MgZnSe2 (Pmc21), (010) surface, 14.2 Å film by HSEsol (remark: doubtful: it includes the strain energy of another functional's geometry) → surface energy per unit area 0.48 J/m2
Ti3Ir2PdZnIn2 (Amm2) by PET-MAD-S 1.6 (machine-learned potential) → volume 16.5 A^3/atom